Calculated properties

Calculations on cubic CdS(100) on top of cubic MgSe(100) with r²SCAN+rVV10 with HSE06 band edges yield a valence-band offset (CdS minus MgSe) of -0.45 eV and a conduction-band offset (CdS minus MgSe) of -0.88 eV. With r²SCAN+rVV10 with HSE06 band edges, we obtain for hexagonal MoS<sub>2</sub>(0001) on top of cubic Cu<sub>3</sub>VS<sub>4</sub>(110) a valence-band offset (MoS<sub>2</sub> minus Cu<sub>3</sub>VS<sub>4</sub>) of -0.45 eV and a conduction-band offset (MoS<sub>2</sub> minus Cu<sub>3</sub>VS<sub>4</sub>) of -1.01 eV. Calculations on monoclinic SrGeO<sub>3</sub>(100) on top of chalcopyrite AgAlTe<sub>2</sub>(110) with r²SCAN+rVV10 with HSE06 band edges yield a valence-band offset (SrGeO<sub>3</sub> minus AgAlTe<sub>2</sub>) of -2.92 eV and a conduction-band offset (SrGeO<sub>3</sub> minus AgAlTe<sub>2</sub>) of 0.39 eV. With r²SCAN+rVV10 with HSE06 band edges, we obtain for orthorhombic ScAlO<sub>3</sub>(110) on top of rhombohedral Ga<sub>2</sub>O<sub>3</sub>(0001) a valence-band offset (ScAlO<sub>3</sub> minus Ga<sub>2</sub>O<sub>3</sub>) of -0.29 eV and a conduction-band offset (ScAlO<sub>3</sub> minus Ga<sub>2</sub>O<sub>3</sub>) of 1.61 eV.